Computed values

Crystal; Symmetry; Case; Functional; Remark; Activation barrier for 3D migration neglecting zero-point vibrational energy [eV]; Em for 3D diffusion (incl. r2SCAN ZPE) [eV]
cobalt monosilicide; P2₁3; interstitial He (Heᵢ) diffusion; PBEsol on rescaled r²SCAN geometries; not checked against measurements; 0.27; 0.25
cobalt aluminide; Pm3̄m; interstitial P (Pᵢ) diffusion; PBEsol on rescaled r²SCAN geometries; "not checked against measurements; run without spin, though r2SCAN would give the crystal moments; the small cell strains the interstitial, raising its energy; the small cell strains the saddle, raising its energy"; 0.21; 0.18